Calculated properties

Formula  Space group  System  Functional  Remark  Result
rhombohedral Co3PdNi4 intermetallic  #160  Cu_{Ni} defect (site 2 of 4), 25% Cu  PBEsol+DMFT  -  largest long-lived d-shell local moment in the paramagnetic state 1.260 μ_B; largest instantaneous d-electron local moment 1.761 μ_B
orthorhombic V2Hf2C3N  #47  v_{V}^{0} defect (next to 4 C and 2 N), 32-atom cell, from the pure elements  PET-MAD-S 1.6 (machine-learned potential)  -  E_form 3.4 eV
tetragonal MgMnAu2 intermetallic  #123  (110) surface plane, 9.1 Å film  hybrid DFT (HSE06)  -  theoretical energy gap 0.0 eV
cubic Ti3Ge (titanium germanide)  #223  -  HSEsol  -  N(E) within ~0.4 eV of E_F 1.046 states/eV per atom
SrAg2S2  Fddd  La substituting for Sr, 1 in 6  OFR2  -  theoretical widest band gap in the vicinity of the Fermi level 1.102 eV; theoretical electronic gap between occupied and empty levels 0.000 eV
cubic Zr6In2N (zirconium indium nitride)  #225  -  PET-OMAD-S (machine-learned potential)  without LO-TO splitting  highest-frequency Γ mode without LO–TO splitting 518 cm-1
orthorhombic In3Rh3Nb3Li2Na  #44  -  BLYP  doubtful: it includes the strain energy of another functional's geometry  formation energy per atom -0.2 eV atom⁻¹
HfSeTe  P-3m1  sheet, 2 layers  r2SCAN+D3(BJ)  -  electron affinity (EA) 4.8 eV
TaRu intermetallic  -  (010) slab, about 10 Å thick  DFT-PBEsol  -  workfunction 4.3 eV
NbWMo intermetallic  -  (110) slab, about 8 Å thick ({10-10} on the underlying hexagonal axes), with Ta for the outermost W  DFT (r2SCAN)  -  N(E) within ~0.2 eV of E_F 0.899 states/eV per atom
LaRuIn4 intermetallic  -  (001) slab, about 15 Å thick (on the ordered crystal's own axes), with Al for the outermost In  optB88-vdW  doubtful: the average over energy may be far from the value at the Fermi level itself, and can even change the other way  N(E) within ~0.2 eV of E_F 0.540 states/eV per atom
1T-SiTe2  #164  -  rev-vdW-DF2  -  N(E) within ~0.4 eV of E_F 0.507 states/eV per atom
cubic Ti6Ga2Se (titanium gallium selenide)  #225  -  WC  doubtful: it includes the strain energy of another functional's geometry  formation energy per atom -0.3 eV atom⁻¹
monoclinic AuI (gold iodide)  #12  two-dimensional structure, 4 layers  r2SCAN+D3(BJ)  doubtful  hole effective mass m_h* harmonically averaged over directions 0.261 m_e
tetragonal Ti4AgAl5 intermetallic  #123  (110) surface plane, 4.0 Å film  hybrid DFT (HSE06)  -  N(E) within ~0.2 eV of E_F 0.786 states/eV per atom
tetragonal Si7C (100) surface  #121  10.3 Å film  hybrid DFT (HSE06)  -  electron affinity (EA) 4.5 eV